First-principles data

RaAlGeH in No. 156
functional: r2SCANh
formation energy: -0.56 eV per atom